formula  space group  functional  result
intermetallic ZrPtAl5  P4/mmm  DFT-r2SCAN  C11 239 GPa; C12 44.5 GPa; C13 80.0 GPa; C33 219 GPa; C44 62.3 GPa; C66 58.0 GPa
calcium lanthanum germanide (CaLaGe)  P-62m  DFT-r2SCAN  C11 89.2 GPa; C12 31.6 GPa; C13 27.7 GPa; C33 82.8 GPa; C44 36.3 GPa
rubidium manganese uranium telluride (RbMnUTe3)  P21/m  DFT-HSE06  calculated Eg (direct) 0.94 eV
Tl3HoSc2Se6  C2/m  r²SCAN+rVV10  atomic volume 26.5 Å³/atom